Q: What does MS1 give for the (11-20) surface of BaSrIrGa (R3m) (8.7 Å film) (remark: doubtful: it includes the strain energy of another functional's geometry)?
A: The surface energy per unit area is 0.58 J/m².

Q: What does PET-MAD-S 1.6 (machine-learned potential) give for ordered Ti<sub>2</sub>Si<sub>0.5</sub>Ge<sub>0.5</sub>WC<sub>4</sub> (#8)?
A: The K<sub>0</sub> is 173 GPa.

Task: estimate the GGA-PBEsol result for Y substituting for Zr in ZrB2 (P-3m1) (1 in 18).
Answer: electronic density of states near the Fermi level (within about 0.4 eV) 0.079 states/eV per atom

Q: What does GGA-PBEsol give for Al<sub>5</sub>CoNb (#123)?
A: The electronic density of states near the Fermi level (within about 0.4 eV) is 0.505 states/eV per atom.

Task: estimate the GGA-PBEsol result for CoLaBC (#9).
Answer: volume 13.8 A^3/atom

Q: What does HSE give for a (001)-oriented surface of NiPd<sub>2</sub> (#139) (film 5.4 angstroms in thickness) (remark: doubtful: the cells may be in different spin or electronic states, so their differences needn't come from the stated change)?
A: The work function Φ is 4.86 eV.

Task: estimate the r²SCAN+rVV10 result for a (11-20)-oriented surface of Y<sub>2</sub>SiSe (#166) (film 8.1 angstroms in thickness).
Answer: work function Φ 3.77 eV

Task: estimate the r²SCAN+rVV10 result for Cr substituting for Cu (site 2 of 2) in Cu2ZnGeTe4 (I-4) (1 in 8) (remark: doubtful: the moment doesn't fit the electron count, so bands are partly filled on this k-mesh).
Answer: total magnetization of the cell 4.72 μB and largest single-site spin moment (m<sub>max</sub>) 3.998 μB